Calculations on InPdPr [P-62m] with r2SCAN meta-GGA yield an enthalpy of formation of -0.86 eV per atom.